orthorhombic Mg$_{2}$Ta$_{2}$Mo$_{3}$N$_{8}$ in No. 36 | DFT-PBEsol | D$_{calc}$: 8.75 g/cm3 | decomposition energy (negative if stable): 1 meV/atom
trigonal K$_{2}$TlIn$_{9}$Ga$_{6}$O$_{24}$ in No. 164 | DFT (r2SCAN) | D$_{calc}$: 6.73 g/cm3 | decomposition energy (negative if stable): 44 meV/atom | cohesive energy E$_{c}$: 4.49 eV atom⁻¹
monoclinic Tb$_{4}$As$_{2}$Se$_{3}$ in No. 8 | r²SCANh | D$_{calc}$: 6.91 g/cm3 | decomposition energy (negative if stable): 17 meV/atom
Tl2S3 in R-3m | r²SCAN+rVV10 | D$_{calc}$: 7.22 g/cm3 | decomposition energy (negative if stable): 125 meV/atom | cohesive energy E$_{c}$: 2.93 eV atom⁻¹ | density of states at the Fermi energy: 0.08 per eV per atom
monoclinic FeB$_{2}$ in No. 11 | DFT (r2SCAN) | D$_{calc}$: 6.07 g/cm3 | cohesive energy E$_{c}$: 5.80 eV atom⁻¹ | density of states at the Fermi energy: 0.087 per eV per atom
monoclinic BiAlO$_{3}$ in No. 14 | r²SCAN+rVV10 | D$_{calc}$: 6.57 g/cm3 | decomposition energy (negative if stable): 85 meV/atom | cohesive energy E$_{c}$: 5.25 eV atom⁻¹; vs measured: BiAlO3 (perovskite, R3c): density 8.201 g/cm³ (from unit-cell volume)
orthorhombic NiCuZn$_{2}$ in No. 59 | DFT (r2SCAN) | D$_{calc}$: 8.76 g/cm3 | decomposition energy (negative if stable): 13 meV/atom | cohesive energy E$_{c}$: 3.04 eV atom⁻¹ | density of states at the Fermi energy: 0.37 per eV per atom
orthorhombic HfSi in No. 63 | DFT (r2SCAN) | D$_{calc}$: 10.17 g/cm3 | decomposition energy (negative if stable): -81 meV/atom | cohesive energy E$_{c}$: 6.37 eV atom⁻¹ | density of states at the Fermi energy: 0.22 per eV per atom; vs measured: HfSi (FeB type, Pnma): density 10.27 g/cm³